{"formula": "interstitial hydrogen near the interface of hexagonal BN on single-layer WSe2", "case": "3.3 Å into the h-BN from interface 2, bonded to 1 N at charge +1, bonded to 2 B at charge -1", "xc": "TASK", "remark": "one site in one model; one charge is only metastable; includes a wider rearrangement of the stack; not converged with the cell's size; the same calculation in HSE06 missed its lab check", "(+1/0) charge transition level above the VBM of monolayer WSe2 [eV]": 2.19}
{"formula": "W vacancy near the interface of a-Al2O3 on single-layer WSe2", "case": "z = 3.2 Å into the ML WSe2 from interface 2, site with 6 Se nearest neighbours", "xc": "r²SCAN+rVV10", "remark": "one site in one model; a metastable level in HSE06; the carrier is trapped on other atoms nearby; the same calculation in HSE06 missed its lab check", "(-1/-2) charge transition level above the VBM of monolayer WSe2 [eV]": 0.87}